First-principles data

Task: estimate the PBEsol result for ZrTiPd in P4/nmm.
Answer: density of states within about 0.2 eV of the Fermi level 0.835 states/eV per atom

Q: What does optB88-vdW give for PdNiP in P-62m, hexagonal (on the lattice of FeNiP)?
A: The density of states within about 0.2 eV of the Fermi level is 0.518 states/eV per atom.

Task: estimate the r2SCAN+D3(BJ)+SOC result for 1T-vanadium diselenide.
Answer: density of states within about 0.2 eV of the Fermi level 0.520 states/eV per atom, largest spin moment on one atom 1.325 μB and largest orbital moment on one atom, in size 0.026 μB

Task: estimate the optB88-vdW result for Ti₂CuAg₃ in P-6m2, hexagonal.
Answer: density of states within about 0.2 eV of the Fermi level 0.825 states/eV per atom

Q: What does r2SCAN+rVV10 give for Ba2CoIn in R3m?
A: The density of states within about 0.2 eV of the Fermi level is 1.217 states/eV per atom and the mean Fermi velocity is 2.091 10⁵ m/s.

Task: estimate the PBEsol result for SrCaPt₂Ga in Imm2, orthorhombic.
Answer: density of states within about 0.2 eV of the Fermi level 0.403 states/eV per atom, shear modulus (Hill average) 36.17 GPa, Young's modulus (Hill average) 94.41 GPa, Poisson's ratio (Hill average) 0.305, longitudinal speed of sound in a polycrystal 3.803 km/s and transverse speed of sound in a polycrystal 2.014 km/s

Q: What does r2SCAN give for MgTa2Sn in P4/mmm (on the lattice of MgZr2Sn)?
A: The density of states within about 0.2 eV of the Fermi level is 0.523 states/eV per atom, the mean Fermi velocity is 4.532 10⁵ m/s, the Drude plasma energy (mean over directions) is 4.215 eV, the Drude plasma energy (in the basal plane) is 3.871 eV, the Drude plasma energy (along c) is 4.829 eV and the resistivity times mean free path, ρλ (mean over directions) is 16.73 10⁻¹⁶ Ω m².

Task: estimate the OFR2 result for Ga3Al2N4P in R3m.
Answer: density of states within about 0.2 eV of the Fermi level 0.067 states/eV per atom